Calculations on Na5I4Br in I4/mmm with r²SCAN+rVV10 yield a Na–Br nearest-neighbor distance of 2.97 Å and a Na–I nearest-neighbor distance of 3.09 Å. With DFT-r2SCAN, we obtain for Mg4AuGa in P4/mmm, no. 123 a Mg–Au nearest-neighbor distance of 2.77 Å and a Mg–Ga nearest-neighbor distance of 2.78 Å. With r²SCAN+U, we obtain for BaZnCoF6 in C2/c a Zn–F nearest-neighbor distance of 2.03 Å, a Co–F nearest-neighbor distance of 2.04 Å and a Ba–F nearest-neighbor distance of 2.61 Å. Calculations on Gd2P3N7 in P-42_1m, no. 113 with DFT-r2SCAN yield a P–N nearest-neighbor distance of 1.57 Å and a Gd–N nearest-neighbor distance of 2.37 Å. With DFT-r2SCAN, we obtain for Pd3Ag4Au in Immm, no. 71 a Pd–Ag nearest-neighbor distance of 2.75 Å and a Pd–Au nearest-neighbor distance of 2.78 Å. Calculations on Ti4BBi2 in I4/m, no. 87 with DFT-r2SCAN yield a B–B nearest-neighbor distance of 1.82 Å, a Ti–B nearest-neighbor distance of 2.31 Å and a Ti–Bi nearest-neighbor distance of 2.84 Å. With DFT-r2SCAN, we obtain for V2MoMn in Fm-3m, no. 225 a V–Mn nearest-neighbor distance of 2.61 Å and a V–Mo nearest-neighbor distance of 2.61 Å. With r²SCAN+rVV10, we obtain for Zn2SnSe4 in I-42m, no. 121 a Zn–Se nearest-neighbor distance of 2.45 Å and a Sn–Se nearest-neighbor distance of 2.55 Å. With DFT-r2SCAN, we obtain for WRhPt4 in Pmmm, no. 47 a Pt–Pt nearest-neighbor distance of 2.68 Å, a W–Pt nearest-neighbor distance of 2.74 Å and a Rh–Rh nearest-neighbor distance of 2.77 Å. Calculations on Mg3CoAl3Si2 in P-62m, no. 189 with DFT-r2SCAN yield a Co–Al nearest-neighbor distance of 2.43 Å, an Al–Si nearest-neighbor distance of 2.67 Å and a Mg–Co nearest-neighbor distance of 2.67 Å. With DFT-r2SCAN, we obtain for CoRh4Zn2Sn in P4/mmm, no. 123 a Co–Rh nearest-neighbor distance of 2.60 Å, a Rh–Zn nearest-neighbor distance of 2.60 Å and a Rh–Sn nearest-neighbor distance of 2.66 Å. With r²SCAN+rVV10, we obtain for CsTlCaBr6 in P312, no. 149 a Tl–Br nearest-neighbor distance of 2.77 Å, a Ca–Br nearest-neighbor distance of 2.88 Å and a Cs–Br nearest-neighbor distance of 3.56 Å. Calculations on Ca5Y3Mn3Ti5O24 in P1, no. 1 with r²SCAN+U yield a Ti–O nearest-neighbor distance of 1.87 Å, a Mn–O nearest-neighbor distance of 1.88 Å, an Y–O nearest-neighbor distance of 2.26 Å and a Ca–O nearest-neighbor distance of 2.29 Å. Calculations on GdHPo in P-6m2, no. 187 with DFT-r2SCAN yield a Gd–H nearest-neighbor distance of 2.37 Å and a Gd–Po nearest-neighbor distance of 3.23 Å. With DFT-r2SCAN, we obtain for LaMgNi2As2 in P-3m1, no. 164 a Ni–As nearest-neighbor distance of 2.41 Å, a Mg–Ni nearest-neighbor distance of 2.66 Å and a La–As nearest-neighbor distance of 3.11 Å. With DFT-r2SCAN, we obtain for W4Mo5 in I4/mmm, no. 139 a Mo–Mo nearest-neighbor distance of 2.73 Å, a W–Mo nearest-neighbor distance of 2.73 Å and a W–W nearest-neighbor distance of 2.73 Å.